Computed values

r2SCAN predicts that an O atom (bonded to 1 In, 1 Ga and 1 Zn; 2.97 Å from the defect) at an O vacancy holding two H (charge 0; as two H on metals; the missing O was bonded to 2 In and 2 Zn; nearest metals Zn at 2.1 Å, In at 2.2 Å, Zn at 2.6 Å, In at 3.2 Å and Ga at 3.4 Å) in amorphous InGaZnO4 of low density (5.24 g/cm³) (remark: not checked against measurements; a learned potential made the glass; includes a lasting rearrangement of the glass; with the core hole its sign may differ) has an initial-state O 1s binding-energy shift (relative to its element's mean in the defect-free film) of 0.05 eV and an initial-state O 1s binding-energy shift (relative to the same atom without the defect) of -0.05 eV.